DFT (r2SCAN) gives SrPdIn6 in No. 123 a hyperbolic bandwidth of 0.00 eV, a C* of 1, a CIELAB lightness of 84, an a* of 1, a b* of 0.0 and a smallest principal plasma frequency ħω_p of 4.23 eV.

DFT (r2SCAN) gives HfTaC2 in No. 141 a hyperbolic bandwidth of 0.00 eV, a C* of 11, a CIELAB lightness of 58, an a* of 10, a b* of -5 and a smallest principal plasma frequency ħω_p of 5.18 eV.

DFT (r2SCAN) predicts that BaOsSi in No. 129 has a hyperbolic bandwidth of 0.00 eV, a C* of 11, a CIELAB lightness of 59, an a* of 3, a b* of -11 and a smallest principal plasma frequency ħω_p of 1.52 eV.

DFT (r2SCAN) gives TaNi6In in P63/mmc a hyperbolic bandwidth of 0.00 eV, a C* of 2, a CIELAB lightness of 82, an a* of 2, a b* of 0.0 and a smallest principal plasma frequency ħω_p of 2.04 eV.

DFT (r2SCAN) gives V7W in No. 229 a hyperbolic bandwidth of 0.00 eV, a C* of 3, a CIELAB lightness of 78, an a* of -2, a b* of 2 and a smallest principal plasma frequency ħω_p of 5.20 eV.

DFT (r2SCAN) gives TmNi4Cd in No. 216 a hyperbolic bandwidth of 0.00 eV, a C* of 14, a CIELAB lightness of 83, an a* of 0.00, a b* of 14 and a smallest principal plasma frequency ħω_p of 3.76 eV.

DFT (r2SCAN) gives LaCr2Si2C in No. 123 a hyperbolic bandwidth of 0.00 eV, a C* of 2, a CIELAB lightness of 74.6, an a* of 0.00, a b* of 1 and a smallest principal plasma frequency ħω_p of 2.09 eV.

DFT (r2SCAN) gives TaAl5 in P4/nmm a hyperbolic bandwidth of 0.00 eV, a C* of 1, a CIELAB lightness of 83, an a* of 1, a b* of -1 and a smallest principal plasma frequency ħω_p of 2.70 eV.

DFT (r2SCAN) predicts that ordered PdIn0.5Al0.5 in No. 123 has a hyperbolic bandwidth of 0.00 eV, a C* of 4, a CIELAB lightness of 72, an a* of 3, a b* of -2 and a smallest principal plasma frequency ħω_p of 6.86 eV.

r2SCAN+rVV10 gives SrLaTe2 in No. 166 a hyperbolic bandwidth of 0.00 eV, a C* of 17, a CIELAB lightness of 42, an a* of 5, a b* of -16 and a smallest principal plasma frequency ħω_p of 3.13 eV.

DFT (r2SCAN) gives ScFeGe in No. 189 a hyperbolic bandwidth of 0.00 eV, a C* of 2, a CIELAB lightness of 74, an a* of -1, a b* of 2 and a solar absorptance of a flat surface of 48 %.

DFT (r2SCAN) gives ErCu2Ga2 in No. 129 a hyperbolic bandwidth of 0.00 eV, a C* of 13, a CIELAB lightness of 79, an a* of 7, a b* of 11 and a smallest principal plasma frequency ħω_p of 6.22 eV.